Ag₆CrSiO₈ (space group I4₁/amd) by r²SCAN -> mean vibrational frequency 314 cm^-1, TD derived from the average phonon frequency 603 K, largest gap in the vibrational density of states (VDOS) 288 cm^-1, E_ZPE 58.4 meV atom⁻¹, cV(298 K) 0.370 J/g·K
trirutile-type Bi₂MgO₆ by r²SCAN -> mean vibrational frequency 345 cm^-1, TD derived from the average phonon frequency 661 K, largest gap in the vibrational density of states (VDOS) 58 cm^-1, E_ZPE 64.1 meV atom⁻¹, cV(298 K) 0.323 J/g·K